Calculated properties

Q: What does r2SCAN+rVV10 give for Si3H8 adsorbed on a-HfO2 with an OH site density of 6.7 sites/nm² (cell footprint 1.19 nm²) (remark: one patch of a glass that a learned potential made)?
A: The shift in the slab cell's dipole moment caused by adsorption (positive end towards vacuum counted as positive) is 0.02 e Å, the zero-point energy correction to the adsorption energy is 0.03 eV and the harmonic adsorption entropy at 250 °C and 1 bar is -170 J/(mol K).

Q: What does RPBE//r2SCAN+rVV10 give for H2 adsorbed on TiN(111), with a full layer of O in the places of the next N, and H on one O in three, carrying the product of O-H* + Ru(acac)2(CO)2 → O-Ru(acac)(CO)2* + Hacac (cell footprint 1.62 nm²) (remark: not checked against measurements; the precursor's own reaction is doubtful)?
A: The energy change on adsorption of the intact molecule (negative if bound) is 0.07 eV.

Task: estimate the transition-state theory on ωB97M-V//r2SCAN+rVV10 result for the reaction O-H* + Ru(EtCp)2 → O-Ru(EtCp)* + EtCpH (Ru(EtCp)2 = bis(ethylcyclopentadienyl)ruthenium) at a full inhibitor layer of (3-aminopropyl)triethoxysilane (bound by APTES + H* → SiC7H18NO2* + C2H6O; 0.7 per nm²) on methylated amorphous SiO2 with 2.8 × 10¹⁴ Si-CH3/cm² and 1.4 × 10¹⁴ OH/cm² (SiOCH model) (1.45 nm² slab cell, gas phase at 10 Pa) (remark: not checked against measurements; one patch of a glass that a learned potential made; the slab may have a lower form; with estimated vibrations).
Answer: lg(k/s⁻¹) for the reaction starting from the adsorbed state, 250 °C -15.0

Q: What does transition-state theory on rev-vdW-DF2//r2SCAN+rVV10 give for the reaction [C2H5O]* + HfCl4 → Cl* + [C2H5O]HfCl3 at a full inhibitor layer of (3-aminopropyl)triethoxysilane (bound by APTES → SiC7H18NO2* + C2H5O*; 1.3 per nm²) on bare W(110) slab (1.48 nm² slab cell, gas phase at 10 Pa) (remark: not checked against measurements; the reference layer relaxed to a lower form; with estimated vibrations)?
A: The lg(r_net / s⁻¹) per site, competing pathways excluded, T = 150 °C is -9.0, the lg(r_net / s⁻¹) per site, competing pathways excluded, T = 250 °C is -7.5 and the lg(r_net / s⁻¹) per site, competing pathways excluded, T = 350 °C is -6.5.